Calculated properties

diffusion of the pair of substitutional Mn and a vacancy on Ti sites along the (131) twin boundary in C54 TiSi2, with a the shortest axis and c the longest by RPBE (remark: not checked against measurements) => segregation energy from the same defect in bulk TiSi2 (negative if bound) -1.18 eV